Relaxed structures from a DFT study of an As vacancy near the interface of pseudomorphic In0.5Al0.5As on In0.5Ga0.5As(001)

They can include metastable forms and reference structures, such as a clean host or a free molecule. Learned potentials proposed many of the starting structures, and made any amorphous part.

A periodic cell (Al24As95Ga24In48, charge -4, net moment 1 μB), relaxed in r2SCAN:
191
Lattice="11.8138 0 0 0 11.8138 0 0 0 35.1779" pbc="T T T"
As 10.219 1.515 0.65
As 4.327 7.436 0.649
As 7.503 10.397 0.644
As 4.317 1.523 0.674
As 1.596 4.482 0.655
As 7.506 4.491 0.663
As 10.222 7.417 0.674
As 1.605 10.4 0.668
In 5.917 0.045 2.136
In 0.003 0.055 2.136
Ga 2.955 3.005 2.123
Ga 8.865 2.997 2.115
In 0.015 5.951 2.142
In 5.918 5.967 2.135
Ga 2.962 8.902 2.119
Ga 8.861 8.914 2.115
As 1.607 1.53 3.603
As 7.515 1.525 3.607
As 4.324 4.474 3.603
As 10.232 4.459 3.6
As 1.611 7.432 3.611
As 7.518 7.441 3.603
As 4.327 10.367 3.602
As 10.229 10.375 3.604
Ga 2.959 0.031 5.052
Ga 8.866 0.032 5.063
In 0.006 2.986 5.086
In 5.912 2.99 5.082
Ga 2.962 5.938 5.066
Ga 8.869 5.939 5.051
In 0.004 8.895 5.084
In 5.913 8.893 5.086
As 4.329 1.485 6.538
As 10.236 1.488 6.546
As 1.606 4.465 6.547
As 7.515 4.472 6.536
As 4.33 7.395 6.547
As 10.237 7.391 6.54
As 1.607 10.378 6.538
As 7.513 10.373 6.548
In 0.006 0.009 8.029
In 5.914 0.017 8.03
Ga 2.96 2.958 8.001
Ga 8.864 2.97 7.999
In 0.008 5.923 8.032
In 5.914 5.915 8.029
Ga 2.957 8.876 8.001
Ga 8.867 8.865 8.001
As 1.608 1.486 9.5
As 7.521 1.494 9.49
As 4.325 4.418 9.489
As 10.237 4.424 9.499
As 1.615 7.4 9.492
As 7.515 7.393 9.5
As 4.33 10.331 9.498
As 10.231 10.325 9.489
In 0.005 2.942 10.983
In 5.911 2.941 10.966
Ga 2.956 5.891 10.952
Ga 8.864 5.891 10.956
In 0.004 8.848 10.966
In 5.911 8.848 10.983
Ga 2.956 11.797 10.956
Ga 8.862 11.799 10.95
As 4.328 1.445 12.436
As 10.233 1.444 12.443
As 1.61 4.415 12.448
As 7.51 4.414 12.442
As 4.327 7.35 12.446
As 10.235 7.355 12.437
As 1.602 10.322 12.442
As 7.514 10.324 12.445
Ga 2.957 2.91 13.897
Ga 8.866 2.918 13.895
In 0 5.87 13.919
In 5.914 5.875 13.928
Ga 2.957 8.824 13.895
Ga 8.861 8.821 13.896
In 0.006 11.784 13.927
In 5.906 11.776 13.921
As 1.615 1.439 15.389
As 7.511 1.445 15.379
As 4.331 4.365 15.382
As 10.226 4.379 15.38
As 7.523 7.349 15.389
As 1.605 7.351 15.38
As 4.318 10.284 15.381
As 10.231 10.282 15.382
Ga 2.959 5.846 16.83
Ga 8.862 11.762 16.839
In 0.009 2.905 16.853
In 5.919 2.894 16.881
Ga 8.868 5.85 16.857
In 0.005 8.807 16.87
In 5.91 8.807 16.854
Ga 2.958 11.753 16.858
As 4.323 1.404 18.347
As 10.228 1.415 18.317
As 1.607 4.385 18.325
As 7.523 4.375 18.348
As 4.324 7.3 18.312
As 10.236 7.315 18.344
As 1.611 10.27 18.349
As 7.509 10.289 18.325
Al 2.971 2.908 19.783
Al 8.891 2.893 19.798
In 0.021 5.844 19.832
In 5.912 5.839 19.819
Al 2.965 8.757 19.784
Al 8.865 8.803 19.779
In 5.912 11.734 19.833
In 0.006 11.76 19.8
As 1.616 1.437 21.241
As 10.226 10.264 21.247
As 7.517 1.438 21.252
As 10.252 4.349 21.294
As 4.309 4.365 21.28
As 1.645 7.299 21.302
As 7.522 7.331 21.255
As 4.33 10.186 21.261
Al 2.967 11.718 22.647
Al 8.86 5.841 22.726
In 0.02 8.792 22.731
Al 8.875 11.765 22.689
In 0.089 2.917 22.802
In 5.942 2.921 22.766
Al 3.003 5.836 22.813
In 5.899 8.706 22.814
As 4.329 1.33 24.093
As 7.537 10.272 24.14
As 10.213 1.434 24.153
As 7.47 4.466 24.224
As 10.238 7.309 24.181
As 1.609 10.308 24.159
As 1.744 4.319 24.326
As 4.376 7.209 24.358
Al 8.824 2.924 25.589
Al 2.995 8.846 25.612
Al 8.88 8.829 25.623
In 11.768 11.748 25.632
In 5.968 11.767 25.617
In 0.027 5.82 25.658
Al 3.115 2.7 25.77
In 5.85 5.65 26.097
As 1.549 7.448 27.039
As 1.52 1.392 27.093
As 7.363 1.612 27.082
As 10.158 4.421 27.084
As 7.551 7.417 27.094
As 4.295 10.354 27.09
As 10.111 10.376 27.096
In 5.176 3.235 27.589
Al 8.759 0.116 28.518
In 11.779 2.956 28.515
In 5.95 8.91 28.522
In 11.759 8.914 28.547
Al 2.946 0.043 28.58
Al 8.791 5.896 28.6
Al 2.358 6.591 29.179
As 4.349 1.681 29.807
As 7.32 4.301 29.771
As 10.171 1.519 30.005
As 1.592 4.41 29.988
As 10.182 7.406 30.009
As 1.583 10.371 30.009
As 7.49 10.424 30.015
As 4.42 7.474 30.095
In 5.866 0.176 31.364
Al 2.99 2.964 31.413
Al 8.769 3.071 31.352
In 6.016 5.84 31.406
In 0.022 5.964 31.448
Al 8.844 8.909 31.444
In 11.804 0.059 31.453
Al 2.954 8.903 31.456
As 1.601 1.543 32.912
As 7.511 1.558 32.89
As 4.308 4.474 32.897
As 10.173 4.485 32.88
As 1.614 7.434 32.945
As 7.498 7.432 32.913
As 10.209 10.376 32.917
As 4.297 10.459 32.877
Al 8.849 0.061 34.345
In 11.788 3.025 34.349
In 5.888 8.945 34.331
Al 2.951 0.069 34.373
In 5.905 3.006 34.372
Al 2.969 5.948 34.373
Al 8.861 5.964 34.364
In 0.002 8.909 34.394

A periodic cell (Al24As95Ga24In48, charge -4, net moment 1 μB), relaxed in r2SCAN:
191
Lattice="11.8138 0 0 0 11.8138 0 0 0 35.1779" pbc="T T T"
As 4.317 1.492 0.686
As 10.221 1.474 0.662
As 1.598 4.449 0.669
As 7.509 4.456 0.666
As 4.317 7.379 0.66
As 10.224 7.386 0.682
As 1.603 10.366 0.669
As 7.509 10.362 0.672
In 0.001 0.012 2.143
Ga 2.954 2.973 2.141
Ga 8.863 2.96 2.116
In 5.911 5.918 2.142
Ga 2.959 8.865 2.115
Ga 8.863 8.875 2.136
In 5.91 0.009 2.155
In 0.006 5.913 2.156
As 1.595 1.493 3.613
As 7.507 1.498 3.612
As 4.317 4.439 3.623
As 10.218 4.419 3.604
As 1.602 7.404 3.612
As 7.503 7.4 3.612
As 4.311 10.326 3.604
As 10.225 10.343 3.62
Ga 2.963 0.004 5.059
Ga 8.856 0.009 5.07
In 0.003 2.965 5.09
In 5.905 2.954 5.096
Ga 2.95 5.918 5.072
Ga 8.87 5.911 5.059
In 0 8.86 5.096
In 5.911 8.872 5.09
As 4.312 1.461 6.548
As 7.501 4.449 6.547
As 10.22 7.368 6.548
As 1.595 10.355 6.548
As 10.225 1.472 6.552
As 1.594 4.449 6.551
As 4.319 7.38 6.553
As 7.501 10.356 6.551
In 0.002 0.002 8.042
In 5.911 0.008 8.029
Ga 2.961 2.958 8.004
Ga 8.862 2.962 8.009
In 0.004 5.915 8.029
In 5.909 5.909 8.042
Ga 2.955 8.869 8.01
Ga 8.868 8.865 8.003
As 1.6 1.492 9.498
As 7.504 1.492 9.495
As 4.31 4.42 9.499
As 10.225 4.426 9.496
As 1.597 7.399 9.495
As 7.507 7.4 9.498
As 4.319 10.333 9.497
As 10.217 10.327 9.499
Ga 2.949 0 10.956
Ga 8.875 0.013 10.957
In 0 2.952 10.98
In 5.915 2.963 10.974
Ga 2.968 5.921 10.957
Ga 8.856 5.906 10.956
In 0.007 8.87 10.974
In 5.907 8.858 10.981
As 4.319 1.468 12.431
As 1.597 4.445 12.434
As 7.504 4.44 12.448
As 10.225 7.376 12.432
As 1.596 10.347 12.447
As 7.504 10.351 12.434
As 10.223 1.475 12.453
As 4.315 7.382 12.454
In 0.005 0.004 13.923
In 5.91 0 13.923
Ga 2.956 2.953 13.889
Ga 8.87 2.964 13.906
In 0.002 5.907 13.923
In 5.911 5.91 13.923
Ga 2.962 8.871 13.906
Ga 8.862 8.861 13.892
As 1.603 1.49 15.378
As 7.508 1.487 15.378
As 4.314 4.412 15.373
As 10.221 4.427 15.391
As 1.599 7.395 15.378
As 7.506 7.397 15.379
As 4.315 10.334 15.391
As 10.22 10.324 15.374
Ga 2.965 0.014 16.848
Ga 2.95 5.896 16.835
Ga 8.867 5.918 16.849
Ga 8.857 11.804 16.842
In 5.908 2.946 16.863
In 0.01 2.957 16.863
In 5.915 8.864 16.867
In 11.811 8.855 16.863
As 4.321 1.468 18.341
As 10.222 1.462 18.31
As 1.597 4.441 18.332
As 7.505 4.436 18.317
As 4.316 7.359 18.308
As 10.216 7.381 18.337
As 1.601 10.344 18.311
As 7.505 10.344 18.339
Al 8.86 2.942 19.769
Al 2.961 2.958 19.778
In 5.911 5.903 19.814
In 11.791 5.889 19.823
Al 2.953 8.842 19.756
Al 8.855 8.854 19.796
In 0.004 11.811 19.799
In 5.896 11.793 19.839
As 1.609 1.49 21.239
As 1.598 7.391 21.238
As 7.512 1.489 21.253
As 4.309 4.414 21.265
As 10.175 4.407 21.262
As 7.51 7.383 21.273
As 4.299 10.264 21.255
As 10.215 10.323 21.256
In 0.005 2.95 22.738
Al 2.978 5.941 22.711
In -0.001 8.844 22.743
Al 2.957 11.796 22.691
Al 8.857 11.807 22.716
In 5.979 3.019 22.767
Al 8.806 5.86 22.764
In 5.876 8.786 22.796
As 4.423 1.368 24.093
As 10.197 1.472 24.177
As 1.602 4.486 24.167
As 10.205 7.353 24.18
As 1.605 10.343 24.174
As 7.519 10.312 24.175
As 7.411 4.537 24.324
As 4.332 7.269 24.278
Al 2.407 2.333 25.022
Al 8.807 2.954 25.609
Al 2.959 8.834 25.598
Al 8.827 8.805 25.648
In 0.001 5.919 25.686
In 5.985 11.803 25.703
In 11.806 11.812 25.655
In 5.506 5.609 26.166
As 1.599 1.459 27.149
As 10.19 4.423 27.093
As 7.457 7.325 27.063
As 1.642 7.385 27.113
As 4.316 10.311 27.088
As 10.179 10.315 27.082
As 7.465 1.572 27.158
In 5.563 3.324 28.184
Al 3.215 5.913 28.437
Al 8.854 0.046 28.518
In 0.006 8.865 28.547
In 0.025 3.019 28.564
Al 8.828 5.926 28.551
In 5.965 8.862 28.554
Al 3 11.808 28.564
As 4.356 1.559 29.911
As 7.438 4.396 29.914
As 1.705 4.503 29.933
As 10.229 1.502 29.997
As 10.222 7.381 30.008
As 1.611 10.349 30.013
As 7.534 10.384 30.012
As 4.343 7.435 30.052
In 5.898 0.068 31.413
Al 2.973 2.959 31.395
Al 8.825 2.99 31.402
In 0.041 5.897 31.43
In 5.955 5.907 31.444
Al 8.876 8.878 31.445
In 0.013 0.028 31.464
Al 2.972 8.893 31.482
As 1.619 1.518 32.915
As 7.516 1.507 32.913
As 4.312 4.434 32.9
As 10.204 4.442 32.9
As 1.613 7.399 32.927
As 7.524 7.413 32.928
As 10.224 10.346 32.924
As 4.319 10.39 32.931
Al 2.958 0.035 34.382
Al 8.862 0.017 34.363
In 5.908 2.974 34.379
In 11.805 2.972 34.373
Al 2.966 5.908 34.364
Al 8.872 5.925 34.37
In 0.009 8.87 34.392
In 5.907 8.882 34.38

A periodic cell (Al24As95Ga24In48, charge -3), relaxed in r2SCAN:
191
Lattice="11.8138 0 0 0 11.8138 0 0 0 35.1779" pbc="T T T"
As 4.315 1.453 0.663
As 10.225 1.464 0.676
As 1.619 4.422 0.674
As 7.51 4.419 0.668
As 4.322 7.373 0.659
As 10.229 7.369 0.673
As 1.607 10.318 0.675
As 7.513 10.333 0.678
Ga 2.97 2.939 2.125
Ga 8.866 2.946 2.125
In 0.014 5.894 2.13
In 5.914 5.898 2.124
Ga 2.965 8.841 2.124
Ga 8.873 8.852 2.126
In 0.011 11.801 2.129
In 5.914 11.809 2.133
As 1.603 1.471 3.612
As 7.507 1.475 3.616
As 4.324 4.421 3.616
As 10.228 4.42 3.613
As 1.603 7.376 3.616
As 7.508 7.379 3.61
As 4.32 10.325 3.612
As 10.229 10.328 3.616
In 0.009 2.947 5.08
In 5.915 2.951 5.084
Ga 2.962 5.898 5.07
Ga 8.868 5.903 5.067
In 0.009 8.854 5.081
In 5.916 8.854 5.079
Ga 2.961 11.807 5.068
Ga 8.867 11.809 5.069
As 4.318 1.47 6.554
As 10.225 1.47 6.554
As 1.599 4.432 6.556
As 7.508 4.436 6.555
As 4.319 7.376 6.554
As 10.225 7.377 6.554
As 1.6 10.341 6.554
As 7.506 10.341 6.554
In 0.005 -0.001 8.03
In 5.912 -0.001 8.029
Ga 2.958 2.952 8.015
Ga 8.866 2.954 8.015
In 0.005 5.905 8.029
In 5.913 5.907 8.03
Ga 2.96 8.861 8.014
Ga 8.865 8.86 8.014
As 1.596 1.487 9.497
As 7.503 1.487 9.493
As 4.315 4.426 9.495
As 10.223 4.426 9.496
As 1.597 7.394 9.493
As 7.504 7.394 9.496
As 4.316 10.334 9.496
As 10.222 10.332 9.495
Ga 2.955 0.005 10.961
Ga 8.862 0.005 10.959
In 0.002 2.958 10.98
In 5.909 2.958 10.978
Ga 2.956 5.913 10.959
Ga 8.863 5.911 10.96
In 0.003 8.864 10.978
In 5.909 8.865 10.979
As 4.312 1.477 12.437
As 10.219 1.475 12.436
As 1.593 4.45 12.434
As 7.501 4.447 12.435
As 4.312 7.383 12.436
As 10.22 7.382 12.436
As 1.593 10.354 12.436
As 7.5 10.356 12.435
In 5.907 0.01 13.929
In 11.812 0.008 13.928
Ga 2.952 2.968 13.904
Ga 8.858 2.962 13.905
In 0 5.916 13.93
In 5.906 5.914 13.925
Ga 2.952 8.871 13.905
Ga 8.859 8.87 13.904
As 1.589 1.505 15.372
As 7.497 1.502 15.378
As 4.309 4.434 15.377
As 10.216 4.429 15.376
As 1.592 7.41 15.377
As 7.496 7.408 15.372
As 4.308 10.339 15.376
As 10.216 10.336 15.377
Ga 2.95 0.022 16.844
Ga 8.856 0.013 16.848
Ga 8.852 5.92 16.844
In 5.897 2.966 16.879
In 11.81 2.967 16.88
Ga 2.954 5.929 16.852
In 5.902 8.871 16.876
In 11.811 8.874 16.88
As 4.305 1.474 18.324
As 10.211 1.477 18.32
As 1.6 4.459 18.312
As 7.486 4.467 18.313
As 4.303 7.399 18.33
As 10.21 7.382 18.313
As 1.59 10.38 18.313
As 7.494 10.367 18.315
In 0 0.023 19.837
In 5.895 0.002 19.841
Al 2.955 2.977 19.794
Al 8.839 2.968 19.778
In 5.894 5.925 19.841
In 11.812 5.917 19.818
Al 2.953 8.915 19.797
Al 8.848 8.873 19.779
As 10.192 4.429 21.228
As 1.589 7.443 21.227
As 10.197 10.337 21.248
As 1.603 1.517 21.265
As 7.492 1.509 21.253
As 4.299 4.428 21.267
As 7.494 7.435 21.257
As 4.293 10.359 21.306
Al 8.838 0.008 22.726
Al 8.841 5.916 22.711
Al 2.939 5.967 22.711
Al 2.974 0.093 22.801
In 5.904 2.961 22.807
In 11.779 2.966 22.753
In 5.876 8.848 22.82
In 11.807 8.886 22.761
As 1.551 4.502 24.115
As 10.2 1.452 24.194
As 7.52 4.478 24.18
As 4.345 7.289 24.238
As 10.169 7.411 24.171
As 1.618 10.357 24.189
As 7.469 10.399 24.215
As 4.22 1.642 24.318
Al 8.816 2.956 25.634
In 11.805 5.956 25.638
Al 2.965 8.806 25.619
In 0.015 0.006 25.691
In 5.873 0.114 25.7
Al 8.784 8.842 25.668
Al 2.984 3.446 25.892
In 5.596 5.416 25.881
As 1.643 1.547 27.042
As 7.412 7.268 26.992
As 10.221 4.419 27.083
As 1.741 7.239 27.108
As 4.305 10.316 27.083
As 10.19 10.317 27.099
As 7.362 1.676 27.197
Al 3.164 5.162 28.143
Al 2.965 0.042 28.508
Al 8.774 0.042 28.507
In 5.567 3.572 28.454
Al 8.84 5.925 28.507
In 5.876 8.742 28.527
In 0.081 8.797 28.496
In 11.805 2.904 28.552
As 4.36 1.543 29.914
As 4.215 7.186 29.852
As 10.186 1.43 30.008
As 1.61 4.374 29.994
As 7.563 4.439 30.026
As 10.234 7.382 29.977
As 1.641 10.324 29.972
As 7.481 10.301 29.964
Al 3.015 8.773 31.348
In 5.89 0.013 31.377
Al 2.951 2.889 31.419
In 0.021 5.883 31.41
In 5.914 5.94 31.397
Al 8.869 8.859 31.42
In 0.015 11.773 31.425
Al 8.87 2.944 31.452
As 1.605 1.437 32.932
As 7.506 1.452 32.914
As 4.316 4.411 32.889
As 10.234 4.418 32.931
As 1.626 7.369 32.896
As 7.523 7.385 32.922
As 4.31 10.309 32.874
As 10.22 10.318 32.925
Al 2.974 5.884 34.344
In 0.021 2.94 34.373
In 5.906 2.945 34.351
Al 8.87 5.897 34.364
In 0.023 8.833 34.354
In 5.917 8.868 34.351
Al 2.967 11.771 34.355
Al 8.865 11.805 34.367

A periodic cell (Al24As95Ga24In48, charge -3), relaxed in r2SCAN:
191
Lattice="11.8138 0 0 0 11.8138 0 0 0 35.1779" pbc="T T T"
As 4.297 1.533 0.686
As 10.187 1.517 0.668
As 1.58 4.475 0.669
As 7.465 4.472 0.686
As 4.298 7.446 0.65
As 10.195 7.423 0.691
As 1.585 10.392 0.684
As 7.484 10.386 0.666
In 5.889 0.04 2.129
In 11.789 0.047 2.13
Ga 2.935 3 2.131
Ga 8.836 2.993 2.125
In 11.801 5.943 2.135
In 5.877 5.961 2.126
Ga 2.939 8.898 2.124
Ga 8.838 8.906 2.128
As 1.581 1.512 3.616
As 7.489 1.508 3.618
As 4.298 4.47 3.618
As 10.209 4.456 3.615
As 1.587 7.417 3.617
As 7.488 7.419 3.616
As 4.304 10.364 3.615
As 10.209 10.368 3.617
Ga 2.943 0.025 5.067
Ga 8.849 0.026 5.072
In 5.894 2.985 5.076
In 11.803 2.981 5.083
Ga 2.942 5.934 5.076
Ga 8.851 5.933 5.067
In 5.896 8.888 5.083
In 11.804 8.888 5.078
As 4.311 1.49 6.552
As 10.218 1.488 6.557
As 1.592 4.451 6.56
As 7.5 4.452 6.555
As 4.312 7.396 6.559
As 10.219 7.395 6.554
As 1.593 10.357 6.555
As 7.5 10.358 6.558
In 5.904 0.014 8.027
In 11.812 0.011 8.029
Ga 2.952 2.962 8.014
Ga 8.859 2.964 8.014
In 5.906 5.918 8.029
In 11.811 5.919 8.029
Ga 2.953 8.871 8.015
Ga 8.86 8.87 8.014
As 1.602 1.483 9.496
As 7.508 1.484 9.495
As 4.321 4.423 9.495
As 10.228 4.423 9.495
As 1.602 7.39 9.497
As 7.51 7.39 9.496
As 4.321 10.331 9.494
As 10.228 10.33 9.495
In 0.008 2.949 10.976
In 5.915 2.949 10.977
Ga 2.962 5.9 10.959
Ga 8.869 5.9 10.958
In 0.008 8.856 10.977
In 5.914 8.856 10.976
Ga 2.962 11.806 10.957
Ga 8.868 11.808 10.959
As 4.331 1.449 12.432
As 10.237 1.452 12.434
As 1.611 4.422 12.436
As 7.52 4.423 12.435
As 4.331 7.358 12.435
As 10.237 7.358 12.434
As 1.612 10.33 12.435
As 7.518 10.33 12.436
Ga 2.973 2.927 13.899
Ga 8.878 2.931 13.903
In 0.017 5.887 13.925
In 5.926 5.885 13.924
Ga 2.97 8.837 13.902
Ga 8.878 8.837 13.901
In 0.017 11.793 13.924
In 5.923 11.793 13.926
As 1.621 1.455 15.374
As 7.527 1.458 15.375
As 4.345 4.377 15.367
As 10.246 4.387 15.374
As 1.621 7.363 15.375
As 7.528 7.364 15.374
As 4.338 10.293 15.375
As 10.246 10.292 15.371
Ga 2.987 5.86 16.832
Ga 8.888 5.87 16.847
Ga 2.979 11.775 16.848
Ga 8.886 11.774 16.839
In 0.029 2.918 16.873
In 5.934 2.914 16.882
In 0.024 8.825 16.874
In 5.931 8.822 16.874
As 4.346 1.41 18.322
As 10.251 1.415 18.306
As 1.642 4.396 18.308
As 7.537 4.403 18.32
As 4.349 7.306 18.305
As 10.255 7.321 18.318
As 1.631 10.301 18.319
As 7.536 10.306 18.312
Al 2.995 2.906 19.788
Al 8.9 2.902 19.778
In 0.05 5.853 19.821
In 5.943 5.857 19.843
Al 2.989 8.784 19.771
Al 8.888 8.807 19.779
In 5.936 11.749 19.837
In 0.033 11.771 19.822
As 1.649 1.435 21.25
As 7.538 1.45 21.24
As 10.276 4.347 21.239
As 4.361 10.198 21.241
As 10.249 10.261 21.241
As 4.339 4.361 21.268
As 1.654 7.334 21.265
As 7.552 7.352 21.265
Al 8.92 5.836 22.707
Al 3.005 11.705 22.674
Al 8.887 11.758 22.701
In 0.069 2.908 22.788
In 5.955 2.912 22.793
Al 3.011 5.855 22.775
In 5.926 8.746 22.836
In 0.038 8.797 22.758
As 4.36 1.314 24.117
As 10.239 1.403 24.155
As 1.7 4.356 24.245
As 7.59 4.405 24.172
As 10.265 7.299 24.193
As 1.65 10.279 24.181
As 7.543 10.307 24.181
As 4.394 7.214 24.309
Al 8.888 8.811 25.639
In 6.03 0.034 25.737
Al 3.071 2.756 25.668
Al 8.847 2.85 25.658
In 0.07 5.841 25.711
Al 3.018 8.796 25.662
In 11.795 11.721 25.652
In 5.946 5.603 25.926
As 1.53 1.419 27.066
As 10.184 4.415 27.093
As 7.537 7.388 27.09
As 10.19 10.292 27.109
As 4.312 10.353 27.096
As 7.377 1.681 27.228
As 1.68 7.333 27.165
In 4.449 3.943 27.619
Al 8.799 0.093 28.452
In 11.813 2.972 28.549
In 5.917 8.862 28.547
Al 2.964 0.074 28.565
Al 8.793 5.874 28.605
In 0.021 8.844 28.564
Al 3.027 5.892 28.762
As 4.33 1.784 29.731
As 7.301 4.303 29.777
As 10.17 1.511 29.998
As 10.165 7.421 30.02
As 1.594 10.386 30.014
As 7.482 10.427 29.985
As 1.482 4.496 30.109
As 4.321 7.485 30.132
In 5.831 0.229 31.259
Al 8.751 3.071 31.337
In 11.783 0.055 31.442
Al 2.935 2.97 31.39
In 5.984 5.868 31.377
Al 8.816 8.931 31.441
In 11.711 5.969 31.535
Al 2.951 8.968 31.509
As 1.579 1.528 32.926
As 7.48 1.543 32.877
As 4.283 4.478 32.891
As 1.582 7.446 32.946
As 7.481 7.43 32.921
As 10.187 10.385 32.932
As 4.32 10.507 32.888
As 10.11 4.457 32.95
Al 8.816 0.063 34.344
In 5.879 3.004 34.339
In 5.876 8.948 34.316
Al 2.934 0.071 34.381
In 11.776 3.008 34.354
Al 2.947 5.946 34.358
Al 8.813 5.963 34.392
In 11.789 8.913 34.389

A periodic cell (Al24As95Ga24In48, charge -2, net moment 1 μB), relaxed in r2SCAN:
191
Lattice="11.8138 0 0 0 11.8138 0 0 0 35.1779" pbc="T T T"
As 4.282 7.44 0.647
As 4.285 1.529 0.687
As 10.174 1.513 0.664
As 1.556 4.473 0.656
As 7.459 4.469 0.682
As 10.182 7.413 0.684
As 1.575 10.388 0.681
As 7.473 10.385 0.663
In 5.88 0.038 2.136
In 11.78 0.046 2.132
Ga 2.917 3 2.127
Ga 8.827 2.989 2.129
In 11.79 5.941 2.139
In 5.868 5.958 2.127
Ga 2.929 8.896 2.127
Ga 8.827 8.9 2.127
As 1.572 1.512 3.612
As 7.481 1.507 3.617
As 4.286 4.467 3.61
As 10.2 4.452 3.612
As 1.578 7.415 3.614
As 7.478 7.417 3.612
As 4.295 10.361 3.613
As 10.199 10.364 3.61
Ga 2.935 0.024 5.066
Ga 8.843 0.023 5.071
In 5.884 2.986 5.075
In 11.795 2.98 5.085
Ga 2.935 5.934 5.075
Ga 8.842 5.931 5.066
In 5.889 8.886 5.085
In 11.796 8.888 5.079
As 4.304 1.488 6.549
As 10.212 7.392 6.55
As 10.212 1.484 6.554
As 1.586 4.451 6.557
As 7.492 4.451 6.551
As 4.306 7.393 6.556
As 1.587 10.357 6.553
As 7.494 10.357 6.556
In 5.9 0.014 8.026
In 11.809 0.012 8.029
Ga 2.948 2.962 8.013
Ga 8.854 2.963 8.012
In 5.902 5.919 8.029
In 11.807 5.92 8.029
Ga 2.948 8.871 8.014
Ga 8.856 8.869 8.013
As 1.6 1.483 9.495
As 7.506 1.483 9.494
As 4.318 4.422 9.493
As 10.225 4.423 9.492
As 1.599 7.391 9.495
As 7.507 7.39 9.495
As 4.319 10.331 9.492
As 10.225 10.329 9.493
In 0.007 2.952 10.976
In 5.914 2.951 10.975
Ga 2.961 5.901 10.957
Ga 8.868 5.901 10.957
In 0.007 8.858 10.975
In 5.914 8.858 10.976
Ga 2.962 11.808 10.957
Ga 8.868 11.808 10.957
As 4.332 1.452 12.432
As 10.238 1.453 12.434
As 1.613 4.424 12.437
As 7.52 4.423 12.434
As 4.331 7.359 12.435
As 10.238 7.36 12.433
As 1.612 10.33 12.435
As 7.519 10.331 12.436
Ga 2.977 2.931 13.9
Ga 8.881 2.933 13.9
In 0.02 5.891 13.923
In 5.928 5.887 13.921
Ga 2.973 8.84 13.9
Ga 8.881 8.839 13.9
In 0.02 11.796 13.922
In 5.926 11.797 13.923
As 1.626 1.457 15.374
As 7.531 1.46 15.377
As 4.349 4.382 15.375
As 10.249 4.39 15.373
As 1.625 7.366 15.377
As 7.532 7.364 15.374
As 4.341 10.296 15.373
As 10.251 10.295 15.373
Ga 2.991 5.867 16.835
Ga 8.893 5.873 16.842
Ga 2.986 11.779 16.843
Ga 8.893 11.778 16.839
In 0.035 2.923 16.865
In 5.943 2.917 16.882
In 0.032 8.829 16.873
In 5.936 8.825 16.866
As 4.353 1.411 18.324
As 10.262 1.421 18.308
As 1.644 4.398 18.311
As 7.551 4.403 18.325
As 4.354 7.319 18.311
As 10.259 7.325 18.318
As 1.639 10.308 18.322
As 7.543 10.304 18.31
Al 3.001 2.908 19.783
Al 8.92 2.907 19.781
In 0.051 5.857 19.815
In 5.951 5.862 19.828
Al 2.997 8.799 19.776
Al 8.897 8.811 19.777
In 5.944 11.745 19.828
In 0.043 11.777 19.819
As 7.561 1.435 21.23
As 10.259 10.266 21.242
As 1.661 1.438 21.258
As 10.295 4.349 21.26
As 4.347 4.367 21.259
As 1.651 7.345 21.262
As 7.561 7.35 21.264
As 4.366 10.214 21.262
In 5.971 2.897 22.744
Al 8.929 5.846 22.709
Al 3.006 5.861 22.744
Al 3.012 11.725 22.697
Al 8.906 11.757 22.705
In 0.097 2.908 22.801
In 0.041 8.808 22.758
In 5.947 8.752 22.824
As 4.386 1.35 24.135
As 10.257 1.408 24.167
As 7.597 4.375 24.151
As 10.273 7.304 24.199
As 1.662 10.279 24.193
As 7.555 10.306 24.185
As 1.731 4.381 24.259
As 4.374 7.226 24.283
Al 8.878 8.797 25.642
In 6.035 0.024 25.727
Al 8.853 2.842 25.658
Al 3.191 2.873 25.678
In 0.075 5.848 25.713
Al 3.014 8.791 25.676
In 0.035 11.762 25.658
In 5.868 5.544 25.797
As 7.46 7.335 27.049
As 1.614 1.505 27.061
As 10.184 4.414 27.085
As 10.217 10.297 27.094
As 4.315 10.352 27.091
As 7.38 1.665 27.221
As 1.705 7.304 27.179
In 4.764 3.899 27.985
Al 8.807 0.077 28.445
Al 2.954 0.059 28.547
In -0.001 2.978 28.546
In 5.907 8.852 28.541
Al 8.769 5.878 28.558
In 0.022 8.825 28.561
Al 3.054 5.874 28.794
As 4.301 1.723 29.789
As 7.247 4.347 29.764
As 10.165 1.508 29.978
As 10.142 7.405 29.994
As 1.572 10.394 30.004
As 7.487 10.407 29.965
As 1.483 4.487 30.106
As 4.306 7.508 30.14
In 5.851 0.181 31.286
Al 8.71 3.034 31.309
In 11.764 0.055 31.447
Al 2.913 2.971 31.421
In 5.95 5.903 31.41
Al 8.813 8.92 31.434
In 11.697 5.968 31.52
Al 2.923 8.98 31.51
As 1.559 1.523 32.931
As 7.464 1.538 32.879
As 10.075 4.446 32.904
As 4.271 4.475 32.898
As 1.56 7.446 32.935
As 7.478 7.436 32.925
As 10.175 10.376 32.925
As 4.302 10.499 32.892
Al 8.81 0.055 34.346
In 11.743 3.01 34.344
In 5.863 8.944 34.33
Al 2.921 0.071 34.388
In 5.865 3.002 34.352
Al 2.925 5.947 34.358
Al 8.804 5.952 34.384
In 11.775 8.909 34.397
